Computed values

When In-doped wurtzite Al0.75Sc0.25N with In on 16.7% of cation sites (single-domain, fully relaxed Al28Sc12In8N48 supercell, one special quasi-random structure) is calculated with r2SCAN+rVV10, the clamped-ion piezoelectric stress constant e33 is -0.60 C/m2, the e33, ionic part is 2.54 C/m2 and the clamped-ion component C33 of the elastic tensor is 372 GPa. We ran r2SCAN+rVV10 on the polar Pca2₁ phase of ZrO2 with 6.25 cat.% Al and compensating vacancies on 1.56% of O sites (fully relaxed, one Zr30Al2O63 special quasirandom structure (SQS), single-domain, x_1 along the long axis and x_3 along P, with P referenced to fluorite) (remark: functionals disagree widely) and found that its clamped-ion piezoelectric stress constant e33 is 0.56 C/m2 and its e33, ionic part is -1.97 C/m2.